Within r²SCAN+D4, NaInS2 (R-3m, #166) is found to have a second-order elastic constant C44 of 30.77 GPa, a Poisson's ratio νH in the Hill approximation of 0.241, a polycrystalline longitudinal sound velocity of 4.986 km/s, a shear sound speed (polycrystalline) of 2.913 km/s and a θD from the mean sound velocity of 350.2 K.
Within DFT-PBEsol, ordered GaP0.5As0.5 (P3m1, #156) is found to have a cell volume per atom of 21.3 Å³/atom.
the LiMg2Sn(010) surface (Cm, #8) (6.5 Å film) was studied in DFT (LDA), where its E_vac − EF equals 3.68 eV.
A substitutional Ag dopant in hexagonal close-packed Os (under +1.5% of biaxial strain in the (0001) plane, 2.78% Ag) was studied in DFT-PBEsol, where its length of lattice vector a equals 2.771 Å, its c-axis length equals 4.289 Å, its average nearest-neighbor distance at the 12-coordinate dopant site equals 2.770 Å and its relative change in volume per atom equals 0.290 %.
Within DFT-PBEsol, the KCuS2(100) surface (Cmcm, #63) (13.5 Å film) is found to have an average nearest-neighbor distance ⟨dNN⟩ of 2.414 Å, a film thickness (nucleus to nucleus) of 10.86 Å and a closest atom–atom distance of 2.177 Å.
A N atom occupying an O lattice site (site 1 of 6) in ordered In0.5Ga1.5O3 (Cm, #8) (16.7% N) was studied in DFT-PBEsol (remark: doubtful), where its length of lattice vector a equals 11.33 Å, its b-axis lattice constant equals 3.122 Å and its relative change in volume per atom equals -5.558 %.
Within PW91, the (001) facet of galena (PbS) (8.9 Å film) is found to have a CBM depth below vacuum of 3.43 eV. Measurements on PbS (Fm-3m) find an electron affinity of 4.6 eV (300 K).
A Ge atom occupying a P lattice site (site 5 of 5) in LiP5 (Pna2_1, #33) (1 in 20) was studied in DFT-PBEsol, where its calculated largest eigenvalue gap in the neighborhood of the Fermi level equals 0.278 eV and its calculated gap between the highest occupied and lowest unoccupied levels equals 0.000 eV.
An Al atom occupying a Si lattice site (site 2 of 2) in ordered Ge1.5Si1.5N4 (C2, #5) (1 in 6) was studied in DFT-PBEsol, where its total spin magnetic moment of the cell equals 0.999 Bohr magnetons and its highest spin magnetic moment among all atomic sites equals 0.082 Bohr magnetons.
A two-dimensional crystal of HfZrS2TeSe was studied in DFT-PBE, where its formation energy equals -1.32 eV/atom.
A two-dimensional crystal of BiSbSeTe2 (R3m, #160) (2 layers) was studied in DFT (LDA) (remark: doubtful), where its E_vac − E_VBM equals 5.20 eV.
Within DFT-PBE, the NaSbSSe(11-20) surface (R3m, #160) (4.1 Å film) is found to have an average nearest-neighbor distance ⟨dNN⟩ of 2.555 Å, a film thickness (nucleus to nucleus) of 1.865 Å and a closest atom–atom distance of 2.442 Å.
Within LAK, the Cu4OS(110) surface (P-43m, #215) (9.6 Å film) is found to have an E_vac − E_VBM of 5.29 eV.
Within DFT-PBEsol, ZrTaC2 (R-3m, #166) is found to have a mean density of states in a window of roughly ±0.4 eV centred on EF of 0.278 states/eV per atom.
Within DFT (LDA), the Na2S(010) surface (Pnma, #62) (8.6 Å film) is found to have a CBM depth below vacuum of 2.48 eV.
the vacancy-ordered double perovskite Cs2SnCl6(111) surface (Fm-3m, #225) (18.6 Å film) was studied in HSE06@PBE, where its E_vac − E_VBM equals 7.80 eV.
Within DFT-r2SCAN, neutral Si on the C site in Si7C (P-43m, #215) (32-atom cell) is found to have a mean density of states in a window of roughly ±0.4 eV centred on EF of 0.029 states/eV per atom.
the SnOS(001) surface (P2_13, #198) (5.7 Å film) was studied in HSE06@PBE, where its CBM depth below vacuum equals 5.32 eV.
the TiS(10-10) surface (P6_3/mmc, #194) (8.5 Å film) was studied in DFT-PBE, where its average nearest-neighbor distance ⟨dNN⟩ equals 2.399 Å, its film thickness (nucleus to nucleus) equals 7.542 Å and its closest atom–atom distance equals 2.338 Å.
Al2PAs (Cm) was studied in MACE-MPA-0+D3(BJ) (machine-learned potential), where its incompressibility equals 96 GPa.
HfZr2Ti5N4 (Amm2, #38) was studied in DFT-r2SCAN, where its mean density of states in a window of roughly ±0.4 eV centred on EF equals 0.460 states/eV per atom.
the anatase TiO2(110) surface (I4_1/amd, #141) (6.6 Å film) was studied in DFT-HSE06, where its E_vac − E_VBM equals 7.44 eV. Experimentally, TiO2 (anatase, I41/amd) has an ionisation energy of 7.3 eV (valence band maximum relative to vacuum).
A Cu atom occupying a Zn lattice site (site 5 of 5) in MgZn5O6 (Cm, #8) (1 in 15) was studied in DFT-PBE (remark: doubtful), where its calculated largest eigenvalue gap in the neighborhood of the Fermi level equals 0.450 eV.
A neutral vacancy on the Si sublattice (8-fold site) in Sr5Si3 (I4/mcm, #140) (32-atom cell) was studied in optB88-vdW, where its mean density of states in a window of roughly ±0.4 eV centred on EF equals 0.467 states/eV per atom.